r2SCAN on HSE06 geometries run on wurtzite gallium mononitride, Be–Mn defect pair (BeGa–MnGa), charge +1, spin 1, about Cs symmetry, nucleus: Ga with 4 N at 1.92 to 2.04 Å, 3.19 Å from the atom with the most spin, mean of 2 alike (remark: the isotropic part lacks core polarization; in a test radical the isotropic part was over 25% off the all-electron value) finished: A_iso(⁶⁹Ga) = 31.5 MHz, dipolar hyperfine coupling T(⁶⁹Ga) (A∥ = A_iso + 2T) = 2.60 MHz
hybrid DFT (HSE06) run on monoclinic gallium sesquioxide, Ga-site Cd (CdGa), charge +1, spin 1, on the Ga site with 6 O at a mean 2.00 Å, about Cs symmetry, nucleus: Ga with 6 O at 1.93 to 2.04 Å, 2.01 Å from the atom with the most spin, mean of 2 alike (remark: the isotropic part lacks core polarization) finished: A_iso(⁶⁹Ga) = -26.9 MHz, dipolar hyperfine coupling T(⁶⁹Ga) (A∥ = A_iso + 2T) = 0.17 MHz